Crystal & Symmetry & Method & Formation energy per atom [eV atom⁻¹] \\
\hline
ScCo3B2 & #191 & r2SCAN meta-GGA & -0.47 \\